When Cr2PuS6Tl3 [C2/m] is calculated with HSE06, the calculated E_g (direct) is 0.94 eV.
When C8H8N2Br2 [C2/m] is calculated with r²SCAN+rVV10, the average Bader volume of C is 7.9 Å3, the average Bader volume of H is 6.0 Å3, the average Bader volume of N is 21.6 Å3 and the average Bader volume of Br is 33.1 Å3.
When Au5NbPd6 [Cmmm] is calculated with r2SCAN, the mean atomic volume is 16.1 Å³ per atom.
We ran r2SCAN on B2Fe4Hf [P4_2/mnm] and found that its C_abs/V of a small sphere in water (400–700 nm) is 15 μm²/μm³ and its C_abs/V of a small sphere in water (700–1350 nm) is 4.6 μm²/μm³.